RPBE gives a Ge dangling bond (backed by three Ge) near the interface of HfO2 on Ge(001) (0.7 Å into the Ge from interface 2, the lower (001) face of Ge against HfO2, total charge 0, reaction: among the atoms of Ge• + HCl, a step that breaks Ge-Ge, Hf-O and O-H and forms Ge-H and Hf-Cl) (remark: one path at one site in one model; the start was held apart, and is no minimum; not checked against measurements) a relative energy of the initial state (zero: separated neutral dangling bond and HCl gas molecule) of -0.56 eV.